DFT results

Mg2SeS [P3m1, #156], sulfur vacancy (VS) by HSE06 hybrid DFT → ε(2+/0) − Ev 2.16 eV, Ec − ε(2+/0) 1.69 eV
BaRu2O6 [P-31m, #162] by r2SCAN meta-GGA → E_form -1.67 eV atom⁻¹
β-Si3N4 [P6_3/m, #176], silicon–boron complex (SiN–BSi) by HSE06 hybrid DFT (remark: B_Si–Si_N(-2) can rearrange into a lower defect; B_Si–Si_N can rearrange into a lower defect) → binding energy Eb for (B_Si-Si_N)′′ from B_Si′ + Si_N′ (energy released on pairing) 0.21 eV
Cu2Mg7O9 [P-1], (12-2) surface, ending in Cu2Mg7O9 over Cu2Mg7O9, from the bulk band edges by HSE06 hybrid DFT → electron affinity (EA) 1.73 eV
Ba6RhO2 [C2/m, #12] by r2SCAN+rVV10 → exfoliation energy E_exf with the layer frozen at its bulk geometry 31.5 meV Å⁻², bulk interlayer spacing 6.56 Å, shortest interatomic distance between layers 4.59 Å
Zn4InGaO7 [P6_3/mmc, #194], zinc vacancy (V_Zn) diffusion, ion charge: 2, path: the easiest by r2SCAN on a learned potential's paths → migration barrier 1.16 eV
MgCu2-type ThRu2, (111) facet, terminated by half a plane of Th over Ru by r2SCAN meta-GGA → electron work function 3.44 eV
MnSb2Te4 [C2/m, #12], (010) facet, terminated by MnSb2Te4 over MnSb2Te4 by r2SCAN+rVV10 → local magnetic moment of the topmost Mn atoms 4.35 μ_B